{"formula": "YSc2Ni3", "sg": "P4/mmm", "xc": "r2SCAN", "formation energy [eV/atom]": -0.40}
{"formula": "monoclinic Na3YSc2Te6", "sg": "No. 12", "xc": "r2SCAN+rVV10", "formation energy [eV/atom]": -1.46}
{"formula": "monoclinic MnAlTe4", "sg": "No. 10", "xc": "r2SCAN+rVV10", "formation energy [eV/atom]": -0.34}
{"formula": "Ba2IrAgZn6", "sg": "Fm-3m", "xc": "r2SCAN", "formation energy [eV/atom]": -0.23}
{"formula": "monoclinic Na3Y2ScS6", "sg": "No. 12", "xc": "r2SCAN", "formation energy [eV/atom]": -2.10}
{"formula": "tetragonal RuZn8", "sg": "No. 139", "xc": "r2SCAN", "formation energy [eV/atom]": -0.03}
{"formula": "BaPbOsO6", "sg": "P312", "xc": "r2SCAN", "formation energy [eV/atom]": -1.59}
{"formula": "CaAcMg2", "sg": "Fm-3m", "xc": "r2SCAN", "formation energy [eV/atom]": -0.10}
{"formula": "hexagonal Nb2Co12P7", "sg": "No. 174", "xc": "r2SCAN", "formation energy [eV/atom]": -0.59}
{"formula": "monoclinic HgH2F3", "sg": "No. 11", "xc": "r2SCAN+rVV10", "formation energy [eV/atom]": -1.54}
{"formula": "rhombohedral FrCmSe2", "sg": "No. 166", "xc": "r2SCAN+rVV10", "formation energy [eV/atom]": -1.90}
{"formula": "cubic V3AuN", "sg": "No. 221", "xc": "r2SCAN", "formation energy [eV/atom]": -0.73}
{"formula": "rhombohedral BaPuCl6", "sg": "No. 148", "xc": "r2SCAN+rVV10", "formation energy [eV/atom]": -2.42}
{"formula": "monoclinic strontium mononitride", "sg": "No. 12", "xc": "r2SCAN", "formation energy [eV/atom]": -0.68}
{"formula": "cubic VFeIrGa", "sg": "No. 216", "xc": "r2SCAN", "formation energy [eV/atom]": -0.40}
{"formula": "rhombohedral Ba2Sr3Al9", "sg": "No. 166", "xc": "r2SCAN", "formation energy [eV/atom]": -0.28}